First-principles data

In2AlCrO6 [R3, rhombohedral] by r2SCAN+U and HSE06 (remark: signs depend on the cell's orientation) -> e11 coefficient 0.06 C m⁻², e14 coefficient 0.00 C m⁻², e15 coefficient 0.17 C m⁻², e22 coefficient -0.11 C m⁻², e31 coefficient 0.40 C m⁻², e33 coefficient 2.05 C m⁻²
Ag4HgGe2S7 [Cc] by r²SCAN (remark: signs depend on the cell's orientation) -> e31 coefficient 0.23 C m⁻², e32 coefficient -0.49 C m⁻², e33 coefficient -0.15 C m⁻², e35 coefficient 0.51 C m⁻²
BaAgPdF6 [P1] by r2SCAN and HSE06 (remark: signs depend on the cell's orientation) -> e31 coefficient -0.12 C m⁻², e32 coefficient 0.19 C m⁻², e33 coefficient -0.21 C m⁻², e34 coefficient 0.14 C m⁻², e35 coefficient 0.03 C m⁻², e36 coefficient -0.01 C m⁻²
ZnIn2TeSe3 [P1, triclinic] by r2SCAN+rVV10 and r2SCAN (remark: signs depend on the cell's orientation) -> e31 coefficient 0.03 C m⁻², e32 coefficient -0.04 C m⁻², e33 coefficient -0.01 C m⁻², e34 coefficient 0.03 C m⁻², e35 coefficient 0.03 C m⁻², e36 coefficient -0.21 C m⁻²
CaSb2S4 [C2] by r2SCAN+rVV10 and r2SCAN (remark: signs depend on the cell's orientation) -> e34 coefficient -0.25 C m⁻², e36 coefficient -0.22 C m⁻²
Sr2BiVO6 [Cmc21, orthorhombic] by r²SCAN (remark: signs depend on the cell's orientation) -> e15 coefficient -0.05 C m⁻², e24 coefficient -0.17 C m⁻², e31 coefficient 0.13 C m⁻², e32 coefficient 0.32 C m⁻², e33 coefficient 0.21 C m⁻²
Ca2YSbO6 [R3, rhombohedral] by r²SCAN (remark: signs depend on the cell's orientation) -> e11 coefficient -0.07 C m⁻², e14 coefficient 0.04 C m⁻², e15 coefficient 0.38 C m⁻², e22 coefficient 0.02 C m⁻², e31 coefficient -0.10 C m⁻², e33 coefficient 1.54 C m⁻²
Ag4HfTe4 [I-42m, tetragonal] by r2SCAN+rVV10 and r2SCAN (remark: signs depend on the cell's orientation) -> e14 coefficient -0.17 C m⁻², e36 coefficient -0.05 C m⁻²
FeIn2TeSe3 [P1, triclinic] by r2SCAN+rVV10 and PBEsol+U (remark: signs depend on the cell's orientation) -> e11 coefficient 0.00 C m⁻², e12 coefficient 0.01 C m⁻², e13 coefficient -0.02 C m⁻², e14 coefficient 0.11 C m⁻², e15 coefficient -0.05 C m⁻², e16 coefficient 0.00 C m⁻²
BaGa4O7 [Pmn21, orthorhombic] by r²SCAN (remark: signs depend on the cell's orientation) -> e15 coefficient 0.27 C m⁻², e24 coefficient 0.49 C m⁻², e31 coefficient 0.39 C m⁻², e32 coefficient 0.23 C m⁻², e33 coefficient 2.09 C m⁻²
MgZn2Te3 [Cc, monoclinic] by r2SCAN+rVV10 and r2SCAN (remark: signs depend on the cell's orientation) -> e31 coefficient 0.01 C m⁻², e32 coefficient 0.01 C m⁻², e33 coefficient -0.03 C m⁻², e35 coefficient 0.00 C m⁻²
AgHg2BS4 [Pmn21, orthorhombic] by r²SCAN (remark: signs depend on the cell's orientation) -> e15 coefficient 0.41 C m⁻², e24 coefficient 0.31 C m⁻², e31 coefficient 0.30 C m⁻², e32 coefficient 0.46 C m⁻², e33 coefficient -0.64 C m⁻²
Fe3(SO4)2(OH)5·2H2O [P1, triclinic] by r2SCAN+U+rVV10 and HSE06 (remark: signs depend on the cell's orientation) -> e31 coefficient 0.08 C m⁻², e32 coefficient 0.11 C m⁻², e33 coefficient 0.27 C m⁻², e34 coefficient 0.01 C m⁻², e35 coefficient 0.16 C m⁻², e36 coefficient -0.03 C m⁻²
gamma-Li3PS4 by r²SCAN (remark: signs depend on the cell's orientation) -> e15 coefficient 0.11 C m⁻², e24 coefficient 0.12 C m⁻², e31 coefficient 0.19 C m⁻², e32 coefficient 0.16 C m⁻², e33 coefficient -0.29 C m⁻²
Mn3TeO8 [P1] by r2SCAN+U and HSE06 (remark: signs depend on the cell's orientation) -> e31 coefficient 0.47 C m⁻², e32 coefficient 0.36 C m⁻², e33 coefficient -0.12 C m⁻², e34 coefficient 0.14 C m⁻², e35 coefficient 0.22 C m⁻², e36 coefficient -0.18 C m⁻²
AgZn2AlS4 [I-42m, tetragonal] by r²SCAN (remark: signs depend on the cell's orientation) -> e14 coefficient -0.20 C m⁻², e36 coefficient -0.11 C m⁻²
HgCd2Te2Se [Cmc21, orthorhombic] by r2SCAN+rVV10 and r2SCAN (remark: signs depend on the cell's orientation) -> e15 coefficient -0.10 C m⁻², e24 coefficient -0.07 C m⁻², e31 coefficient -0.24 C m⁻², e32 coefficient -0.18 C m⁻², e33 coefficient 0.18 C m⁻²
Zr2RuPdBi2 [I-42d, tetragonal] by r²SCAN (remark: signs depend on the cell's orientation) -> e14 coefficient 0.62 C m⁻², e36 coefficient 0.83 C m⁻²
BaNb2O6 [C2221] by r²SCAN (remark: signs depend on the cell's orientation) -> e14 coefficient -0.18 C m⁻², e25 coefficient -0.07 C m⁻², e36 coefficient -0.14 C m⁻²
CrZrNbO6 [P42nm, tetragonal] by r2SCAN+U and HSE06 (remark: signs depend on the cell's orientation) -> e15 coefficient -0.40 C m⁻², e31 coefficient -0.55 C m⁻², e33 coefficient -0.42 C m⁻²
AgMg2AlSe4 [I-42m, tetragonal] by r2SCAN+rVV10 and r2SCAN (remark: signs depend on the cell's orientation) -> e14 coefficient -0.24 C m⁻², e36 coefficient -0.18 C m⁻²
Mg2GaSbN4 [Pmn21, orthorhombic] by r²SCAN (remark: signs depend on the cell's orientation) -> e15 coefficient 0.40 C m⁻², e24 coefficient 0.31 C m⁻², e31 coefficient 0.47 C m⁻², e32 coefficient 0.61 C m⁻², e33 coefficient -1.22 C m⁻²
BPS4 [I222, orthorhombic] by r2SCAN+rVV10 and r2SCAN (remark: signs depend on the cell's orientation) -> e14 coefficient -0.03 C m⁻², e25 coefficient 0.02 C m⁻², e36 coefficient 0.02 C m⁻²
ZnS [P3m1, trigonal] by r²SCAN (remark: signs depend on the cell's orientation) -> e15 coefficient -0.08 C m⁻², e22 coefficient -0.07 C m⁻², e31 coefficient -0.09 C m⁻², e33 coefficient 0.16 C m⁻²
AgGaP2S6 [C2, monoclinic] by r2SCAN+rVV10 and r2SCAN (remark: signs depend on the cell's orientation) -> e34 coefficient 0.01 C m⁻², e36 coefficient -0.01 C m⁻²
BaPdO3 [P63mc, hexagonal] by r²SCAN (remark: signs depend on the cell's orientation) -> e15 coefficient 0.27 C m⁻², e31 coefficient 1.00 C m⁻², e33 coefficient 1.98 C m⁻²
Li3Nb4O12 [P1, triclinic] by r2SCAN and HSE06 (remark: signs depend on the cell's orientation) -> e21 coefficient -2.17 C m⁻², e22 coefficient 2.84 C m⁻², e23 coefficient 0.15 C m⁻², e24 coefficient -3.34 C m⁻², e25 coefficient -0.37 C m⁻², e26 coefficient -0.74 C m⁻²
MgHgSe2 [Cm, monoclinic] by r2SCAN+rVV10 and r2SCAN (remark: signs depend on the cell's orientation) -> e31 coefficient -0.12 C m⁻², e32 coefficient 0.30 C m⁻², e33 coefficient -0.17 C m⁻², e35 coefficient 0.18 C m⁻²
Sr2Al2GeO7 [P21] by r²SCAN (remark: signs depend on the cell's orientation) -> e14 coefficient -0.02 C m⁻², e16 coefficient 0.03 C m⁻², e21 coefficient -0.03 C m⁻², e22 coefficient -0.04 C m⁻², e23 coefficient -0.09 C m⁻², e25 coefficient 0.27 C m⁻²
Ca3Lu4O9 [R3, rhombohedral] by r²SCAN (remark: signs depend on the cell's orientation) -> e11 coefficient -0.22 C m⁻², e14 coefficient 0.02 C m⁻², e15 coefficient 0.35 C m⁻², e22 coefficient 0.03 C m⁻², e31 coefficient 0.26 C m⁻², e33 coefficient -0.30 C m⁻²